First-principles data

[HSE06] Sr2TaO4 [I4/mmm], (100) surface, 8.0 Å film: calculated E_g = 0.0 eV
[r²SCAN+rVV10] MgZr3Ni8 [Cm], neutral Ni vacancy (site 4 of 4), 36-atom cell, from the pure elements: defect formation energy = 2.5 eV
[r²SCAN+SOC] V5Al [C2/m], Ta substituting for V (site 2 of 3), 1 in 20 (remark: doubtful: it includes the strain energy of another functional's geometry): substitutional energy = 0.3 eV
[WC] SnGe8C [Cm], In replacing Ge (site 4 of 8), 1-in-24 replacement: D(E) averaged from about 0.4 eV below to about 0.4 eV above E_F = 0.154 states/eV per atom
[r²SCAN] MgHg4STe4 [Imm2], (010) slab, 9.1 Å thin film: ionization energy = 5.1 eV
[LDA] TiMnTe8 [P422]: magnetization M = 0.3 μ_B/atom
[SG4] Sn6GeSi5 [Pm], Sb replacing Si (site 3 of 5), 1-in-10 replacement (remark: doubtful: it includes the strain energy of another functional's geometry): substitutional energy = 0.3 eV
[GGA-PBEsol] chalcopyrite AgGaS2 [I-42d], Cu substituting for Ga, 1 in 8 (remark: doubtful: the moment doesn't fit the electron count, so bands are partly filled on this k-mesh): net spin magnetisation per cell = 0.732 Bohr magnetons, maximum site-projected spin moment = 0.112 Bohr magnetons